Calculations on the reaction Si-N + HCl → Si-Cl + H-N of one molecule with one Si-N bond in Hf2Si2O5N2 glass (3 typical bonds, averaged) with rev-vdW-DF2 on r2SCAN+rVV10 geometries (remark: the same calculation in r2SCAN+rVV10 missed its lab check on reaction energies; a learned potential made the glass; the search is unsure in glasses with a metal; many such bonds gave no path; at some sites the attacked bond doesn't fully break) yield a reaction energy (from the free gas and the empty glass, negative if favourable) of 0.87 eV.